Calculated properties

With r²SCAN, we obtain for the ($\mathrm{N_{O}}$ + $\mathrm{V_{O}}$) complex in hafnon (HfSiO$_{4}$) (charge +3) (remark: such values missed their lab check) an initial-state O 1s binding-energy shift from the perfect crystal (one atom 1.8 Å from the defect's centre) of 3.33 eV, an initial-state O 1s binding-energy shift from the perfect crystal (one atom 2.6 Å from the defect's centre) of 0.83 eV, an initial-state O 1s binding-energy shift from the perfect crystal (one atom 2.7 Å from the defect's centre) of 0.86 eV, an initial-state O 1s binding-energy shift from the perfect crystal (one atom 2.8 Å from the defect's centre) of 1.07 eV, an initial-state Si 2p binding-energy shift from the perfect crystal (one atom 2.9 Å from the defect's centre) of 1.06 eV and an initial-state O 1s binding-energy shift from the perfect crystal (one atom 3.0 Å from the defect's centre) of 1.30 eV.